| formula | system | theory | remark | Rice-Wang change in work of separation per solute atom, solute on the AlN fracture surface (negative if embrittling) [eV] | solute-induced change in the work of separation per unit area, with the solute left on the AlN fracture surface [J/m²] |
|---|---|---|---|---|---|
| Ag at the coincidence boundary between Mo (110) and hexagonal wurtzite AlN (000-1) terminated by N | area per solute 0.84 nm², supercell with 6:5 surface cells, rotation angle 19.5°, in-plane strains in AlN of 1.4% and -0.6% | DFT-r2SCAN | this method missed its lab check; an idealized interface, with no sites tried inside the AlN; includes a transfer of charge that parted faces wouldn't have | -0.77 | -0.15 |